{"compound": "Sc₄Si₃GeO₁₄", "space_group": "R3̄m", "method": "r²SCAN", "formation energy from the elements [eV atom⁻¹]": -3.26}
{"compound": "YbGa2Al2", "space_group": "I4/mmm", "method": "r2SCAN-L", "formation energy from the elements [eV atom⁻¹]": -0.44}
{"compound": "Ba₃As₂Sb", "space_group": "P6̄2m", "method": "PBEsol+D3", "remark": "doubtful: it includes the strain energy of another functional's geometry", "formation energy from the elements [eV atom⁻¹]": -1.00}
{"compound": "Mo2Ti2S3Te5", "space_group": "P3m1", "method": "r²SCAN", "remark": "doubtful: it includes the strain energy of another functional's geometry", "formation energy from the elements [eV atom⁻¹]": -0.68}
{"compound": "Ta₂LaCsO₆", "space_group": "Fm3̄m", "method": "r²SCAN", "formation energy from the elements [eV atom⁻¹]": -2.90}
{"compound": "HgHf₂C", "space_group": "Cmcm", "method": "SOGGA", "remark": "doubtful: it includes the strain energy of another functional's geometry", "formation energy from the elements [eV atom⁻¹]": -0.73}
{"compound": "Cu₂Co₅Cr", "space_group": "I4/mmm", "method": "HSE06", "remark": "doubtful: the cell isn't fully relaxed", "formation energy from the elements [eV atom⁻¹]": 0.09}
{"compound": "AlCr₂ZrC₂", "space_group": "P6₃/mmc", "method": "r2SCAN+rVV10", "formation energy from the elements [eV atom⁻¹]": -0.38}